First-principles data

PBEsol predicts that the neutral point defect V_{K} in ordered Rb0.75K0.25H (#221) (pure-element reservoirs, 32-atom supercell) has a formation energy of 2.7 eV.

PBEsol gives the neutral point defect V_{Se} (next to 2 Cd, 1 Mg and 1 Zn) in Zn2Cd3Mg3Se8 (#81) (pure-element reservoirs, 32-atom supercell) a formation energy of 2.7 eV.